Computed values

Compound  Space group  Case  Method  Remark  Result
Pd5Zn6  C2/m  (010) surface, 12.8 Å film  DFT (r2SCAN)  -  mean distance to the nearest neighbour 2.556 Å; distance between the film's outermost nuclei 10.74 Å; shortest distance between two atoms 2.528 Å
TaRu3  -  (0001)-cut slab, about 9 Å thick, with Rh for the outermost Ru  BLYP  -  work function 3.9 eV
MoCr  -  (110) film, about 10 Å thick  hybrid DFT (HSE06)  -  calculated band gap 0.0 eV
triclinic V9Te8  P1, triclinic  -  r²SCAN+D3(BJ)-ATM  -  density of states within about 0.4 eV of the Fermi level 0.612 states/eV per atom
monoclinic ordered Hf0.6Zr0.4Se2  C2/m, monoclinic  -  HSE06+D3  -  mean spacing of the layers 6.323 Å
orthorhombic FrNa2P(100) surface  Pmmn, orthorhombic  5.0 Å film  HSE12s  -  calculated band gap 0.5 eV
monoclinic Mn2SbVO6  P21/c, monoclinic  -  DFT-PBEsol  not the ground state  bulk modulus 187 GPa
Y3AlSe2  -  (001)-cut slab, about 13 Å thick (on the ordered crystal's own axes), with La for the outermost Y  DFT (r2SCAN)  -  density of states within about 0.2 eV of the Fermi level 0.181 states/eV per atom
trigonal Ti6In2N  P-3m1, trigonal  neutral indium vacancy defect (Vac_In), 27-atom cell, from the pure elements  r²SCAN+D3(BJ)-ATM  -  formation energy 4.3 eV
orthorhombic W2Ru2Cu3Ni  Fmmm, orthorhombic  -  GAM  -  formation energy 0.3 eV per atom
Ca3GeN3  R-3  C substituting for N, 1 in 12  r²SCAN+rVV10  -  calculated widest gap near the Fermi level 0.671 eV; calculated gap between filled and empty levels 0.000 eV
trigonal CsScHgF6  P312, trigonal  neutral hydrogen at an interstitial site (H_i), 27-atom cell  DFT-PBEsol  -  calculated widest gap near the Fermi level 2.099 eV; calculated gap between filled and empty levels 0.335 eV